First-principles data

CCSD(T)//ωB97X-D3(BJ) gives the gas-phase dissociative ionization e⁻ + LaH → La + H⁺ + 2 e⁻ (remark: not checked against measurements; includes a large, rough spin-orbit shift; spin-contaminated; an atom's spin-orbit lowering may be too small) a thermochemical threshold at 0 K of 16.22 eV. r²SCAN-D4//ωB97X-D3(BJ) gives gas-phase negative ion formation via e⁻ + C2H5Cl → CH3CHCl⁻ + H (parent molecule: chloroethane) (remark: not checked against measurements) a thermochemical threshold at 0 K of 3.55 eV. ωB97M-V//ωB97X-D3(BJ) predicts that the electron-induced heterolytic cleavage SeF6 → SeF5⁺ + F⁻ in the gas phase (remark: not checked against measurements) has a thermochemical threshold at 0 K of 11.12 eV. B2GP-PLYP-D3(BJ)//ωB97X-D3(BJ) predicts that gas-phase negative ion formation via e⁻ + MoO2ClBr → MoOClBr⁻ + O (remark: not checked against measurements) has a thermochemical threshold at 0 K of 4.31 eV.